Crystal	Symmetry	Theory	Result
C6H12CaO12S2	P-1	r2SCAN+rVV10 shifted to the HSE06 gap	optical absorption edge at 1 μm⁻¹ (direct transitions only) 5.15 eV; calculated E_onset − E_g 0.04 eV; optical absorption edge at 10 μm⁻¹ (direct transitions only) 5.15 eV; optical absorption coefficient for vertical transitions at a wavelength of 589 nm 0.00 per μm; ideal PCE at 0.5 μm absorber thickness (direct transitions only) 0.0 %
Cl5HgOs	P-1	r2SCAN+rVV10	Hg–Cl nearest-neighbor distance 2.31 Å; Os–Cl nearest-neighbor distance 2.35 Å